formula	symmetry	case	theory	remark	result
barium yttrium indium telluride Ba2YInTe5	Cmc21	-	phonons at Γ and the response to a field (r²SCAN)	-	static dielectric constant used in AMSET 14.3; effective phonon energy for polar optical scattering 16 meV
Ru2O5	C2/c	(301) surface	r2SCAN	-	WF 6.33 eV
chalcopyrite CuGaS2	I-42d	-	r2SCAN	-	formation energy per atom -0.71 eV/atom
lithium iron fluoride Li3FeF6	R-3	-	HSE06	with a line 81% as strong at 125 cm⁻¹	HSE06 frequency of the most intense IR mode 471 cm^-1